{"compound": "Pd", "system": "Ag in dilute solid solution", "method": "r²SCAN", "remark": "it replaces Pd", "heat of solution from its element [eV]": -0.04, "heat of solution at saturation [eV]": 0.11, "change of volume [Å³ per solute atom]": 1.9}
{"compound": "Pt2Sn3", "space_group": "P63/mmc", "system": "Cr in dilute solid solution", "method": "r²SCAN", "remark": "it replaces Sn; with a chemical potential of -0.13 eV for the replaced atom", "heat of solution from its element [eV]": 0.57}
{"compound": "Ti4CN3", "space_group": "Pm-3m", "system": "Si in dilute solid solution", "method": "r²SCAN", "remark": "it replaces Ti; with a chemical potential of -2.13 eV for the replaced atom", "heat of solution from its element [eV]": 1.75}
{"compound": "graphite (C)", "space_group": "P63/mmc", "system": "dilute In solute", "method": "r²SCAN+rVV10", "remark": "it replaces C", "heat of solution from its element [eV]": 9.57, "heat of solution at saturation [eV]": 9.57, "change of volume [Å³ per solute atom]": 9.3, "strongest binding with a neighbouring vacancy [eV]": 9.26}
{"compound": "Pd3Si", "space_group": "Pnma", "system": "dilute Sr solute", "method": "r²SCAN", "remark": "it replaces Pd; with a chemical potential of -0.38 eV for the replaced atom", "heat of solution from its element [eV]": 0.36}
{"compound": "NbVP", "space_group": "Pnma", "system": "dilute O solute on P's site", "method": "r²SCAN", "remark": "with a chemical potential of -2.75 eV for the replaced atom", "heat of solution from its element [eV]": -2.08}
{"compound": "La3Ni13B2", "space_group": "P6/mmm", "system": "dilute O_{B} defect", "method": "r²SCAN", "remark": "with a chemical potential of -1.02 eV for the replaced atom", "heat of solution from its element [eV]": -1.26}
{"compound": "CoGa3", "space_group": "P42/mnm", "system": "Al in dilute solid solution", "method": "r²SCAN", "remark": "it replaces Ga; with a chemical potential of -0.14 eV for the replaced atom", "heat of solution from its element [eV]": -0.35}